Calculated properties

h-BN-like AlN with 33.3% Y substitution on the cation sublattice, layers constrained to be planar, stress-free, one quasi-random Al32Y16N48 cell | r2SCAN+rVV10 (remark: not checked against measurements) | energy relative to the wurtzite-type (B4) structure 207.8 meV per formula unit
layered hexagonal polymorph of AlN (kept unbuckled) with boron on 8.33% of all metal sites (those of one basal plane filled before the adjacent plane is started), stress-free, Al44B4N48 cell | r2SCAN (remark: not checked against measurements) | energy relative to the wurtzite-type (B4) structure 296.5 meV per formula unit